First-principles data

formula & symmetry & functional & bulk elastic modulus [GPa] \\
\hline
ErTeI & Pmmn, No. 59 & r2SCAN+rVV10 & 23 \\
CsMnFeF6 & Imma, No. 74 & r2SCAN+U & 49 \\
TiWB2 & Amm2, No. 38 & DFT (r2SCAN) & 294 \\
Cs2LiIr(CN)6 & Fm-3m, No. 225 & DFT (r2SCAN) & 28 \\
LiTaTeO6 & R3, No. 146 & DFT (r2SCAN) & 123 \\
Li3Ta12O31 & Pm, No. 6 & DFT (r2SCAN) & 163 \\
Li2ZrWO6 & R3, No. 146 & DFT (r2SCAN) & 120 \\
Mo3S3Br & R-3, No. 148 & r2SCAN+rVV10 & 61 \\
MoRu8 & I4/mmm, No. 139 & DFT (r2SCAN) & 325 \\
CuMg2InSe4 & Cm, No. 8 & DFT (r2SCAN) & 53 \\
Ba3Ge2P4 & P2_1/c, No. 14 & r2SCAN+rVV10 & 47 \\
RaSi2O5 & C2/c, No. 15 & DFT (r2SCAN) & 55 \\